InAlP2 (P-4m2) with Be on 3.12% of the Al sites (3.4×10²⁰ cm⁻³), ordered alloy, periodic array of neutral dopants, at the undoped r2SCAN lattice, no spin-orbit coupling by TASK on r2SCAN geometries (remark: the same calculation in HSE06 missed its lab check) -> optical hole mass with EF shifted rigidly in the undoped host bands to give the same hole count 0.580 m0, unscreened Drude plasma frequency of the pure host with equivalent rigid-band hole doping 0.899 eV
Te-substituted AlAs (F-43m, 3.12% Te occupancy on the As site, 6.8×10²⁰ cm⁻³), periodic neutral impurities, r2SCAN lattice of the undoped host, spin-orbit coupling neglected by r²SCAN (remark: the same calculation in HSE06 missed its lab check) -> rigid-band electron optical effective mass of the undoped host at equal carrier density 0.409 m0, unscreened intraband plasma energy ħω_p of the dopant-free host with the Fermi level rigidly shifted to the same electron density 1.52 eV
Te-doped BAs (F-43m, 6.25% of As sites substituted, 2.3×10²¹ cm⁻³), periodic neutral impurities, r2SCAN lattice of the undoped host, spin-orbit coupling neglected by LAK on r2SCAN geometries (remark: the same calculation in HSE06 missed its lab check) -> rigid-band electron optical effective mass of the undoped host at equal carrier density 0.419 m0, unscreened intraband plasma energy ħω_p of the dopant-free host with the Fermi level rigidly shifted to the same electron density 2.74 eV